Computed values

PBEsol run on Na2Li2SnO4 (space group C2/m) finished: lowest zone-center optical phonon frequency (negative if imaginary) = 150.2 cm⁻¹, mean high-frequency relative permittivity = 3.214, directionally averaged long-wavelength refractive index = 1.793
BEEF-vdW run on HSbS2 (space group C2/m) finished: calculated minimum direct energy gap = 1.629 eV
HSE12 run on Fr2RbBiF6 (space group Fm-3m) finished: directional harmonic mean hole mass ⟨1/m_h*⟩⁻¹ = 1.769 m0, G_H = 10.16 GPa, Young's modulus (Voigt–Reuss–Hill average) = 27.05 GPa, C11 = 56.43 GPa, C12 = 11.85 GPa, C44 = 5.63 GPa
MEAM (force field) run on L12 TiCo3 (space group Pm-3m), -1.5% biaxial strain in the (001) plane finished: energy relative to the unstrained structure = 4.831 meV/atom, mean in-plane stress (negative in compression) = -4.445 GPa
PBEsol run on AgSn2 (space group R-3m) finished: bulk resistivity × MFP, c direction = 9.252 10⁻¹⁶ Ω m²
r2SCAN+D3(BJ) run on HfSnPtSe6 (space group R3), under 4.5 GPa finished: relative volume change = -10.14 %
WC run on MgHfF6 (space group C2/m) finished: formation energy from the elements = -3.7 eV atom⁻¹
MS2 run on FrRb2Ag3Bi2 (space group R-3m) finished: atomic volume = 36 Å^3/atom
PBEsol run on SnAuAgIn (space group P42/mmc) finished: lowest zone-center optical phonon frequency (negative if imaginary) = 12.00 cm⁻¹
WC run on Mg4Pt3AuGa2 (space group C2), (001) in-plane biaxial strain of +2% finished: atomic volume = 18 Å^3/atom
r2SCAN run on CoPtF6 (space group R-3), (10-10) in-plane biaxial strain of -0.8% (remark: without LO-TO splitting) finished: highest optical phonon frequency at Γ = 562 cm⁻¹
HSE06 run on ordered chalcopyrite ZnSnP2, under uniaxial strain of +3% in the [110] direction, other dimensions fixed finished: calculated minimum direct energy gap = 1.453 eV; vs experiment: unstrained ZnSnP2 (chalcopyrite, I-42d): band gap 1.66 eV (at Γ)